| compound | space group | case | method | result |
|---|---|---|---|---|
| TaNbO5 | Pm | under biaxial strain of +2% in the (001) plane, other dimensions fixed | DFT-PBEsol | energy difference ΔE with respect to the unstrained lattice 17.41 meV/atom; average in-plane normal stress (+ tensile, − compressive) 10.20 GPa |
| Heusler Ni2MnSn | - | ε_biax = +1.6% in the (111) plane | MACE-MPA-0 (machine-learned potential) | energy difference ΔE with respect to the unstrained lattice 6.510 meV/atom; average in-plane normal stress (+ tensile, − compressive) 4.543 GPa |
| TbAs | Fm-3m | +0.5% axial strain in the [110] direction | MACE-MPA-0 (machine-learned potential) | energy difference ΔE with respect to the unstrained lattice 0.213 meV/atom; longitudinal stress in uniaxial tension (+) or compression (−) 0.546 GPa |
| HfSSe | P3m1 | -3% axial strain in the [0001] direction | MACE-MPA-0+D3(BJ) (machine-learned potential) | energy difference ΔE with respect to the unstrained lattice 3.329 meV/atom; longitudinal stress in uniaxial tension (+) or compression (−) -1.725 GPa |